Calculated properties

* NaYbS2 (R-3m, rhombohedral), uniaxial strain ∥ [0001]: +2%: GGA-PBEsol (remark: 4f levels left out) energy difference ΔE with respect to the unstrained lattice 1.565 meV atom⁻¹, uniaxial tensile stress (negative in compression) 1.303 GPa
* GaAlN2 (P3m1, trigonal), +0.75% (0001) biaxial strain: GGA-PBE energy difference ΔE with respect to the unstrained lattice 1.584 meV atom⁻¹, direction-averaged in-plane stress σip (positive for tension) 3.118 GPa